Simulation summary

formula & space group & system & method & electron affinity χ [eV] & observed \\
\hline
ordered Cd$_{0.2}$Hg$_{0.8}$Te(11-20) slab & R3m, no. 160 & slab thickness = 9.2 Å & LDA & 4.27 & - \\
zinc-blende InAs & F-43m & (110) surface, 12.9 Å film & HSE06 & 4.00 & electron affinity = 4.9 eV (single crystal, (110) face, photoelectric threshold minus gap) \\
Cd$_2$ZnSeTe$_2$(11-20) slab & P3m1, no. 156 & slab thickness = 8.8 Å & PBEsol & 3.97 & - \\
half-Heusler ScNiSb & F-43m & (110) surface, 14.9 Å film & PBEsol & 3.85 & - \\